When AlCa2Sr (P4/mmm) is calculated with DFT-r2SCAN, the 300 K lattice-scattering resistivity in the basal plane is 30.98 uOhm cm, the phonon resistivity ρph parallel to c at room temperature is 19.16 uOhm cm, the λep is 0.325 and the electron mean free path at room temperature is 7.186 nm.